DFT results

We ran r2SCAN+rVV10 with HSE06 band edges on Te vacancy in BiGaTe (Cm) (site 2a at 0.78 0 0.21) and found that its FWHM at room temperature of the luminescence from hole capture by a centre of charge -1 is 0.22 eV.

When a Ge_Sb center in cesium hexafluoroantimonate (R-3) is calculated with r2SCAN with HSE06 band edges (remark: further charges may be stable), the photoluminescence linewidth at room temperature for recombination of a conduction-band electron with the defect in charge state 0 is 0.99 eV.